## SnP₂O₇ [#176]
a calculation of effective masses (r2SCAN on HSE06's structure, without spin-orbit coupling) results
energy separation between the CBM and the opposite-spin conduction band edge: 0.00 eV
splitting between the lowest and next conduction bands at the conduction band minimum: 0.90 eV
minimum VB1–VB2 splitting over states near the VBM: 0.00 eV
lowest hole effective mass in any crystal direction: 1.80 m₀
hole effective mass in the heaviest direction: 7.77 m₀
absolute VBM offset between spin channels: 0.00 eV